At the DFT-PBEsol level, polar orthorhombic (Pca21) Hf0.5Zr0.5O2 with La on 12.5% of the cation sites and Nb on 12.5% of the cation sites (stress-free, one quasi-random Hf12Zr12La4Nb4O64 cell, uniform polarization reversal with oxygen crossing the cation planes, through Pbcm) (remark: not checked against measurements) shows a switching barrier of 111.8 meV per formula unit, an energy of the reversed state relative to the start, with the dopants left in place of 3.7 meV per formula unit and a spontaneous polarization (half the charge switched along c) of 69.6 μC/cm².

According to r2SCAN+rVV10, pyrrolidine adsorbed on α-cristobalite SiO2(101) with 4.9 single silanols per nm² (adsorbed without dissociation, 0.61/nm²) has a shortest hydrogen bond (O-H···N, from the surface's H to the acceptor) of 1.41 Å and a largest change in C-N bond length on adsorption of 0.015 Å.

At the r2SCAN+rVV10 level, polar o-Hf0.5Zr0.5O2 with 6.25% of the cations replaced by Ti (unstressed, disorder represented by a single Hf15Zr15Ti2O64 quasirandom cell) (remark: not checked against measurements) shows a mean optical permittivity of 5.02.

At the RPBE//r2SCAN+rVV10 level, the reaction SiH3CH3(g) → SiH2CH3* + H* (dissociative adsorption; SiH2CH3 goes to the Ge atom and H to the Si atom) at two neighbouring rebonded atoms at a step's foot (bare Si and bare Ge) on Si(001)-(2×1) with SB steps having rebonded edges and H passivation away from the reaction site (surface cell area 4.73 nm²) (remark: not checked against measurements) shows an adsorption energy before reaction (negative if bound) of -0.06 eV and a reaction energy (from the separated reactants to the product) of -1.78 eV.

According to HISS, chlorine substituting for oxygen in amorphous InGaZnO4 (O site coordinated by one Ga (1.90 Å), one Zn (2.13 Å) and two In (2.18, 2.25 Å) in the pristine host, Fermi level at CBM, relative to ½Cl2 and ½O2) (remark: a learned potential made the glass; not checked against measurements; one site in one model; the ion has left its site, so it's more like an interstitial near a neutral vacancy; includes a lasting rearrangement of the glass) has a formation energy (charge -1) of 2.91 eV.

According to r2SCAN-D4//ωB97X-D3(BJ), the gas-phase dissociation WF6(SMe2) → WF6 + Me2S (remark: not checked against measurements) has a bond dissociation energy at 0 K of 0.21 eV.

According to PBEsol on HSE06 geometries, a C interstitial defect in wurtzite AlN (P6_3mc, No. 186) (charge state +1, total spin 1/2, point group approx. Cs) has a net spin on all the Al atoms of 0.18 electrons, a net spin on all the C atoms of 0.28 electrons and a net spin on all the N atoms of 0.54 electrons.

At the transition-state theory on r2SCAN+rVV10 level, the reaction PH2* + H* → PH* + H2(g) (elimination from an adsorbed fragment; the group's H leaves with the other site's H, and its P atom bonds to that site) at neighbouring atoms of two dimers in one row (Si-PH2 and Si-H) on H-terminated Si(001)-(2×1) except at the reaction site (surface cell area 2.36 nm²) (remark: not checked against measurements) shows a log10 of the rate constant of crossing the barrier in s⁻¹ (400 °C) of -2.3, a log10 of the rate constant of crossing the barrier in s⁻¹ (600 °C) of 1.8, a log10 of the rate constant of crossing the barrier in s⁻¹ (800 °C) of 4.3 and a log10 of the rate constant of crossing the barrier in s⁻¹ (1000 °C) of 6.1.